Calculated properties

## sulvanite Cu3NbS4 (space group P-43m), (100) surface, another cut
DFT (r2SCAN) results
remark: may be polar
surface formation energy: 0.70 J m⁻²

## W3BC (space group Cmcm), (023) surface
DFT (r2SCAN) results
electron work function: 4.87 eV

## Y₂Ce₂O₇ (space group Fd-3m)
r2SCAN+rVV10 results
enthalpy of formation: -3.69 eV/atom

## (112)-oriented SnPt₂Sc₂Te surface (space group P-4m2)
DFT (r2SCAN) results
remark: on (112), with the saddle 0.21 eV below the gas
energy barrier for dissociating gaseous H₂ on the surface (r²SCAN): 0 eV

## AuPd₂Th₅ (space group I4/mcm)
DFT (r2SCAN) results
G: 16 GPa
modulus of elasticity: 46 GPa

## ordered Cs₀.₅Li₀.₅GaTeSe (space group P2)
r2SCAN+rVV10 results
density: 4.36 g/cc
formation energy ΔEcp relative to the most competing phases: 111 meV atom⁻¹
cohesion energy: 3.22 eV/atom

## Li₂SeBr₆ (space group P4₂/mnm)
HSEsol results
average volume per atom: 25.6 Å3/atom

## (001)-oriented HfScSb surface (space group P4/nmm)
DFT (r2SCAN) results
surface formation energy: 0.81 J m⁻²

## Ti5Os8Sn3 (space group Pm-3m), (100) surface
r2SCAN+rVV10 results
electron work function: 4.13 eV

## AgBaNaSiO₄ (space group P2₁3)
hybrid DFT (HSE06) results
computed bandgap: 3.62 eV

## K3BaW4O12 (space group Im-3m)
DFT (r2SCAN) results
density: 7.93 g/cc
cohesion energy: 5.93 eV/atom
density of states at the Fermi level: 0.242 per eV per atom

## PtCuO₃ (space group P-1)
r2SCAN+U results
average volume per atom: 10.8 Å3/atom

## Si37C35 (space group P3m1), neutral Si vacancy
DFT (r2SCAN) results
M_tot(with vacancy) − M_tot(pristine): 0.00 μ_B

## Cu2ZnO4 (space group Fd-3m)
DFT (r2SCAN) results
max. atomic moment: 1.03 μ_B
μ0M: 0.66 T
lowest energy among non-FM spin configurations, referenced to FM: 4 meV per magnetic atom

## Ni₂₀CsN₄ (space group P4/mmm)
DFT (r2SCAN) results
average volume per atom: 13.1 Å3/atom

## SbAs₇S₆ (space group Pm)
r2SCAN+rVV10 results
enthalpy of formation: -0.13 eV/atom

## rutile chromium(IV) oxide (space group P4₂/mnm)
DFT (r2SCAN) results
enthalpy of formation: -2.19 eV/atom
lab value: formation enthalpy = -588.66 kJ/mol (298 K)

## SrPdS2 (space group I41/amd)
r2SCAN+rVV10 results
computed bandgap: 1.08 eV

## Cs₂TaO₂F₅ (space group P1)
r2SCAN+rVV10 results
density: 5.28 g/cc
formation energy ΔEcp relative to the most competing phases: 58 meV atom⁻¹
cohesion energy: 5.00 eV/atom

## Sc₂TeSe₂ (space group Immm)
r2SCAN+rVV10 results
computed minimum direct band gap: 1.50 eV

## MoBi₆O₉Cl₆ (space group C2/m)
r2SCAN+D4 results
enthalpy of formation: -1.56 eV/atom

## TiS (space group R3m)
r2SCAN+rVV10 results
G: 48 GPa
modulus of elasticity: 120 GPa

## Ge₆Si₆PoS₂₃ (space group P1)
r2SCANh results
computed bandgap: 2.47 eV

## Al₇In₂Zn₂P₉ (space group Imm2)
hybrid DFT (HSE06) results
computed bandgap: 1.32 eV

## Ti₁₂PO₄N₁₂ (space group I-43m)
DFT (r2SCAN) results
density: 4.77 g/cc
formation energy ΔEcp relative to the most competing phases: 89 meV atom⁻¹
cohesion energy: 6.42 eV/atom
density of states at the Fermi level: 0.28 per eV per atom

## IrAlO₃ (space group P6₃/mmc)
DFT (r2SCAN) results
average volume per atom: 9.9 Å3/atom

## GaScGe₂ (space group Cmcm)
DFT (r2SCAN) results
enthalpy of formation: -0.41 eV/atom

## Nb₃K₂Se₆ (space group P6₃/mcm)
DFT (r2SCAN) results
enthalpy of formation: -1.21 eV/atom

## SrV4O8 (space group C2/m)
r2SCAN+U results
average volume per atom: 13.6 Å3/atom

## (110)-oriented ZnNa₂Si₅ surface (space group I-42d), against: TiO2
r2SCAN+rVV10 results
remark: the crystal distorts in a learned potential
ionization potential (semilocal DFT): 3.34 eV
semi-local DFT electron affinity (EA): 2.80 eV

## CuBF₆ (space group C2/m)
r2SCAN+rVV10 results
magnetic moment: 0.00 μB per atom

## Ba2IrO6 (space group Fm-3m)
DFT (r2SCAN) results
enthalpy of formation: -1.75 eV/atom